DFT results

r2SCAN ΔSCF on r2SCAN+rVV10 geometries run on aminated monoclinic HfO₂(001) with 3.8 × 10¹⁴ cm⁻² bridging NH₂ and 3.8 × 10¹⁴ cm⁻² bridging OH, surface Hf atom (bonded to 5 O and N, and to Cl of the adsorbate; 1.2 Å below the adsorbate-free surface's top heavy atom) beside reacted Cl2 (split into Cl (on Hf) and Cl (on N)), coverage 0.95 per nm² (remark: its lab check passed, but had no case like this; the surface is metastable, as it has a lower form; its calibration, in a metal, may not carry over; other products may be lower; less sure for a transition metal in a compound) finished: Hf 4f7/2 binding energy (referenced to the vacuum level of the adsorbate-free surface, calibrated to one measured line) = 20.96 eV
r2SCAN ΔSCF on r2SCAN+rVV10 geometries run on clean Ti(0001), Hf atom (in Cl2Hf; bonded to 2 Cl, and to 5 Ti of the surface) of reacted HfCl4 (split into Cl2Hf (on Ti) and 2 × Cl (on Ti)), coverage 0.84 per nm² (remark: its lab check passed, but had no case like this; its calibration, in a metal, may not carry over; other products may be lower; less sure for a transition metal in a compound) finished: Hf 4f7/2 binding energy (referenced to the Fermi level, calibrated to one measured line) = 14.70 eV
PBEsol ΔSCF on r2SCAN+rVV10 geometries run on Si(100)-(2×1):Cl with Cl–Si–Si–Cl dimers, Hf atom (in C13H17HfO; bonded to O and 10 C, and to Cl of the surface) of reacted Hf(MeCp)2Me(OMe) (split into C13H17ClHfO (with Cl from the slab, with no bond to the surface) and CH3 (on Si)), coverage 0.42 per nm² (remark: its lab check passed, but had no case like this; its calibration, in a metal, may not carry over; other products may be lower; less sure for a transition metal in a compound) finished: Hf 4f7/2 binding energy (referenced to the vacuum level of the adsorbate-free surface, calibrated to one measured line) = 20.73 eV
RPBE ΔSCF on r2SCAN+rVV10 geometries run on O-covered Mo(110) (0.50 ML, threefold sites, 2×1), Hf atom (bonded to 4 N, and to 2 O of the surface) of intact adsorbed Hf(NEtMe)4, coverage 0.55 per nm² (remark: its lab check passed, but had no case like this; its calibration, in a metal, may not carry over; at best metastable, as a reacted form is lower; less sure for a transition metal in a compound) finished: Hf 4f7/2 binding energy (referenced to the Fermi level, calibrated to one measured line) = 15.52 eV
HSE06 ΔSCF on r2SCAN+rVV10 geometries run on dried a-SiO₂ slab with a free OH coverage of 1.4 nm⁻² and strained Si exposed at the surface, Hf atom (bonded to 2 H and 12 C) of intact adsorbed HfCp2Me2, coverage 0.69 per nm² (remark: its lab check passed, but had no case like this; one small patch, and a learned potential made the glass; the surface is metastable, as it has a lower form; partly dissociated, with a bond stretched by over 18%; its calibration, in a metal, may not carry over; at best metastable, as a reacted form is lower; less sure for a transition metal in a compound) finished: Hf 4f7/2 binding energy (referenced to the vacuum level of the adsorbate-free surface, calibrated to one measured line) = 22.75 eV
RPBE ΔSCF on r2SCAN+rVV10 geometries run on NiSi(010) (clean surface, Pnma indexing, b = shortest axis), Hf atom (in HfI2; bonded to 2 I, and to 3 Si and 3 Ni of the surface) of reacted HfI4 (split into HfI2 (on Ni and Si), I (on Ni) and I (on Si)), coverage 0.89 per nm² (remark: its lab check passed, but had no case like this; the thin slab distorts; the surface is metastable, as it has a lower form; its calibration, in a metal, may not carry over; other products may be lower; less sure for a transition metal in a compound) finished: Hf 4f7/2 binding energy (referenced to the Fermi level, calibrated to one measured line) = 14.86 eV
HSE06 ΔSCF on r2SCAN+rVV10 geometries run on OH-terminated β-Ga₂O₃(010) with 5.8 terminal and 5.8 bridging hydroxyls per nm², Hf atom (in C11H25HfN3; bonded to 3 N and 5 C, and to O of the surface) of reacted HfCp(NMe2)3 (turned into C11H25HfN3 (with H2 from the slab, on O)), coverage 0.73 per nm² (remark: its lab check passed, but had no case like this; its calibration, in a metal, may not carry over; other products may be lower; less sure for a transition metal in a compound) finished: Hf 4f7/2 binding energy (referenced to the vacuum level of the adsorbate-free surface, calibrated to one measured line) = 21.15 eV
r2SCAN ΔSCF on r2SCAN+rVV10 geometries run on hydroxyl-covered wurtzite-type ZnO(0001) bearing 5.6 bridge-bonded OH groups per square nanometer, Hf atom (bonded to 4 N, and to 2 O of the surface) of intact adsorbed Hf(NMe2)4, coverage 0.92 per nm² (remark: its lab check passed, but had no case like this; the slab has an unscreened polarization field; the slab's own field lowers the top's lines by roughly 0.2 eV against the substrate's; its calibration, in a metal, may not carry over; a bond of the surface opens; less sure for a transition metal in a compound) finished: Hf 4f7/2 binding energy (referenced to the vacuum level of the adsorbate-free surface, calibrated to one measured line) = 18.55 eV